First-principles data

compound & case & method & remark & result \\
\hline
interstitial-type O defect near the boundary of non-crystalline SiO$_{2}$ on non-crystalline InGaZnO$_{4}$ & 2.9 Å into the amorphous InGaZnO4 from interface 2, bonded to 2 O + 1 Zn at charge +2, bonded to 1 In + 1 Si + 2 Zn at charge -2 & hybrid DFT (HSE06) & one site in one model; a metastable level; the glass itself may hold the carrier; its depth differs with its charge; this method missed its lab check & 0/-1 CTL referenced to the VBM of amorphous InGaZnO$_{4}$ 2.26 eV; trap depth below the conduction band of amorphous InGaZnO$_{4}$, 0/-1 transition 0.36 eV; 0/-1 CTL referenced to the VBM of amorphous SiO$_{2}$ 3.43 eV; trap depth below the conduction band of amorphous SiO$_{2}$, 0/-1 transition 4.04 eV \\
Se-decorated O vacancy near the interface of amorphous Al$_{2}$O$_{3}$ on amorphous InGaZnO$_{4}$ & 0.6 Å into the amorphous Al2O3 from interface 1 & HISS & one site in one model; the passivant doesn't stay bonded at the defect; includes a wider rearrangement of the stack; its depth differs with its charge; the same calculation in HSE06 missed its lab check & +4/+2 CTL referenced to the VBM of amorphous InGaZnO$_{4}$ 2.09 eV \\